First-principles data

Within PBE, Cd3Mg2SeTe4 [Cm, #8] ([010] axis strained uniaxially by +3%) is found to have a calculated direct gap Eg,dir of 1.139 eV.
Co3Pd2RuSi3 [Amm2, #38] was studied in PBEsol, where its net magnetization equals 0.26 Bohr magnetons per atom.
CoRu [P21/m, #11] (same cell size and shape as CoFe) was studied in optB88-vdW (remark: doubtful), where its ⟨vF⟩ equals 2.739 10⁵ m/s.
Within PBE, L11 PtCu [R-3m] (at 12 GPa) is found to have an electronic DOS in a window of about ±0.2 eV centered on the Fermi energy of 0.413 states/eV per atom, a ⟨vF⟩ of 7.626 10⁵ m/s and an enthalpy relative to the CsCl-type phase of -58.70 meV/atom.
AgHgPd2 [C2/m, #12] was studied in MACE-MPA-0 (machine-learned potential), where its atomic volume equals 17.3 Å3/atom.
Within PBE, AlZr2 [I4/mcm, #140] (-1% (001) biaxial strain) is found to have an electronic DOS in a window of about ±0.2 eV centered on the Fermi energy of 1.079 states/eV per atom.
Within vdW-DF2, Ba2TiMoO6 [Fm-3m] is found to have a calculated VBM–CBM gap of 0.00 eV.
sodium aluminum dioxide [R-3m, #166] was studied in PET-MAD-S 1.6 (machine-learned potential), where its atomic volume equals 11.1 Å3/atom.
Within PBEsol, La2MgO4 [I4/mmm, #139] is found to have a D_calc of 6.528 g/cm³, an average distance from each atom to its closest neighbor of 2.118 Å, a unit-cell edge length a of 3.873 Å, a c-axis lattice parameter of 12.42 Å and a mean first-shell distance at the La site of 2.304 Å.
ordered PbS0.25Se0.75 [Pmmm, #47] was studied in PET-MAD-S 1.6 (machine-learned potential), where its VRH shear modulus G equals 23.43 GPa, its Hill-averaged Young's modulus equals 60.69 GPa, its polycrystalline Poisson's ratio ν (Hill average) equals 0.295, its longitudinal acoustic velocity (polycrystalline average) equals 3.196 km s⁻¹, its polycrystalline shear wave velocity equals 1.723 km s⁻¹ and its Debye temperature ΘD from the average sound velocity equals 186.7 K.
Within HSE06@PBE, Ge3Se3SnTe [Pm, #6] (shear strain of +5.4% between the [100] and [010] directions) is found to have a calculated direct gap Eg,dir of 0.826 eV.
Within PBEsol, Ag2Cl6CsLi [I-4m2, #119] (at 1.5 GPa) is found to have an electronic DOS in a window of about ±0.2 eV centered on the Fermi energy of 0.218 states/eV per atom.
Within PBE, a 2D form of manganous chloride (same cell size and shape as MgCl2) is found to have a hole eff. mass (directional harmonic avg.) of 1.112 m0 and a largest local magnetic moment (spin contribution) of 4.457 μ_B.
Within PBE, SnSiO4 [C2] (+1% uniaxial strain along [010]) is found to have a longest Sn bond length in the first coordination shell of 1.979 Å and a mean ε_trans of -0.179 %.
Ga6NP5 [C222, #21] (+2.4% (001) biaxial strain) was studied in PBE, where its unit-cell edge length a equals 5.484 Å, its cell parameter along the b axis equals 16.35 Å, its c-axis lattice parameter equals 5.240 Å, its D_calc equals 4.151 g/cm³, its average distance from each atom to its closest neighbor equals 2.258 Å and its distance from phosphorus to the closest atom in its first coordination shell equals 2.362 Å.
ordered Ga0.2Al0.8Sb [Imm2, #44] (+0.75% (100) biaxial strain) was studied in PBEsol, where its strain energy equals 1.078 meV/atom and its mean in-plane stress σ∥ (positive = tensile) equals 0.807 GPa.